{"formula": "Si(100)-(2×1):H (one H on each dimer atom) after adsorbing 0.8 HCl per nm²", "case": "removal of one surface atom as SiH2(g), simulation cell with a 1.18 nm² cross-section parallel to the surface", "xc": "RPBE//r2SCAN+rVV10", "remark": "not checked against measurements; a rebuilt layer, which a real surface needn't reach; an upper bound", "E_rem, lowest value among the sites found, any ligands sourced from the surface [eV]": 3.82}
{"formula": "Si0.5Ge0.5(100)-2×1 with one H per dimer atom, post-replacement of 6.5 H/nm² with Cl", "case": "removal of one surface atom as SiCl4(g), simulation cell with a 1.23 nm² cross-section parallel to the surface", "xc": "RPBE//r2SCAN+rVV10", "remark": "not checked against measurements; an upper bound; one random arrangement of the alloy", "E_rem, lowest value among the sites found, any ligands sourced from the surface [eV]": 1.58}
{"formula": "I-covered Cu(100) at a coverage of 7.9 I atoms/nm², starting from the clean surface", "case": "removal of one surface atom as Cu(g), simulation cell with a 1.01 nm² cross-section parallel to the surface", "xc": "r2SCAN+rVV10", "remark": "not checked against measurements; a rebuilt layer, which a real surface needn't reach; an upper bound", "E_rem, lowest value among the sites found, any ligands sourced from the surface [eV]": 4.19}
{"formula": "initially clean amorphous InGaZnO4 with 1.7 O atoms per nm² each replaced by 2 Cl", "case": "removal of one surface atom as GaCl3(g), simulation cell with a 1.16 nm² cross-section parallel to the surface", "xc": "rev-vdW-DF2//r2SCAN+rVV10", "remark": "not checked against measurements; an upper bound; one patch of a glass that a learned potential made", "E_rem, lowest value among the sites found, any ligands sourced from the surface [eV]": 4.61}
{"formula": "O-covered Al(110) at a coverage of 26.7 O atoms/nm², starting from the clean surface", "case": "removal of one surface atom as Al(g), simulation cell with a 0.90 nm² cross-section parallel to the surface", "xc": "rev-vdW-DF2//r2SCAN+rVV10", "remark": "not checked against measurements; a rebuilt layer, which a real surface needn't reach; an upper bound", "E_rem, lowest value among the sites found, any ligands sourced from the surface [eV]": 5.38}
{"formula": "Br-covered Mo(110) at a coverage of 1.2 Br atoms/nm², starting from the clean surface", "case": "removal of one surface atom as Mo(g), simulation cell with a 0.84 nm² cross-section parallel to the surface", "xc": "RPBE//r2SCAN+rVV10", "remark": "not checked against measurements; an upper bound", "E_rem, lowest value among the sites found, any ligands sourced from the surface [eV]": 6.73}
{"formula": "InP (110) surface, bare before adsorption, with 5.4 × 10¹⁴ F atoms/cm² adsorbed", "case": "removal of one surface atom as PF3(g), simulation cell with a 1.47 nm² cross-section parallel to the surface", "xc": "rev-vdW-DF2//r2SCAN+rVV10", "remark": "not checked against measurements; a rebuilt layer, which a real surface needn't reach; an upper bound", "E_rem, lowest value among the sites found, any ligands sourced from the surface [eV]": 2.69}
{"formula": "hydroxylated α-cristobalite SiO2(101) with 4.9 single silanols per nm², after adsorption of 2.5 HCl per nm²", "case": "removal of one surface atom as H2O(g), simulation cell with a 1.63 nm² cross-section parallel to the surface", "xc": "HSE06//r2SCAN+rVV10", "remark": "not checked against measurements; an upper bound", "E_rem, lowest value among the sites found, any ligands sourced from the surface [eV]": 0.71}
{"formula": "amorphous HfO2 with 6.7 OH per nm², after adsorbing 1.7 HF per nm²", "case": "removal of one surface atom as H2O(g), 1.20 nm² cell", "xc": "RPBE//r2SCAN+rVV10", "remark": "not checked against measurements; a rebuilt layer, which a real surface needn't reach; an upper bound; one patch of a glass that a learned potential made", "E_rem, lowest value among the sites found, any ligands sourced from the surface [eV]": 0.96}
{"formula": "HF-treated Al2O3(0001) (alpha phase, bare before treatment, 10.2 molecules adsorbed per nm²)", "case": "removal of one surface atom as H2O(g), simulation cell with a 1.37 nm² cross-section parallel to the surface", "xc": "HSE06//r2SCAN+rVV10", "remark": "not checked against measurements; a rebuilt layer, which a real surface needn't reach; an upper bound", "E_rem, lowest value among the sites found, any ligands sourced from the surface [eV]": 0.94}
{"formula": "initially bare Ru(0001), after adsorbing 15.9 F per nm²", "case": "removal of one surface atom as Ru(g), 0.76 nm² cell", "xc": "rev-vdW-DF2//r2SCAN+rVV10", "remark": "not checked against measurements; an upper bound", "E_rem, lowest value among the sites found, any ligands sourced from the surface [eV]": 7.09}
{"formula": "initially bare Ge(100), with buckled dimers (p(2×2)), after adsorbing 6.3 F per nm²", "case": "removal of one surface atom as GeF(g), 1.28 nm² cell", "xc": "HSE06//r2SCAN+rVV10", "remark": "not checked against measurements; an upper bound", "E_rem, lowest value among the sites found, any ligands sourced from the surface [eV]": 4.21}
{"formula": "hydroxylated anatase TiO2(001), with 4.7 terminal OH per nm², after replacing 4.7 OH per nm² by F", "case": "removal of one surface atom as TiF4(g), simulation cell with a 1.28 nm² cross-section parallel to the surface", "xc": "HSE06//r2SCAN+rVV10", "remark": "not checked against measurements; an upper bound", "E_rem, lowest value among the sites found, any ligands sourced from the surface [eV]": 5.54}
{"formula": "NiAl (110) surface, bare before adsorption, with 4.3 × 10¹⁴ O atoms/cm² adsorbed", "case": "removal of one surface atom as NiO(g), simulation cell with a 0.92 nm² cross-section parallel to the surface", "xc": "RPBE//r2SCAN+rVV10", "remark": "not checked against measurements; an upper bound", "E_rem, lowest value among the sites found, any ligands sourced from the surface [eV]": 6.58}
{"formula": "hydroxylated cubic bixbyite In2O3(111) (initial bridging OH density 3.4 nm⁻²) at an adsorbed HF coverage of 3.4 nm⁻²", "case": "removal of one surface atom as InF3(g), simulation cell with a 1.78 nm² cross-section parallel to the surface", "xc": "r2SCAN+rVV10", "remark": "not checked against measurements; a rebuilt layer, which a real surface needn't reach; an upper bound", "E_rem, lowest value among the sites found, any ligands sourced from the surface [eV]": 6.30}
{"formula": "initially bare monoclinic ZrO2(-111), after adsorbing 1.5 HF per nm²", "case": "removal of one surface atom as H2O(g), 1.33 nm² cell", "xc": "rev-vdW-DF2//r2SCAN+rVV10", "remark": "not checked against measurements; an upper bound", "E_rem, lowest value among the sites found, any ligands sourced from the surface [eV]": 1.93}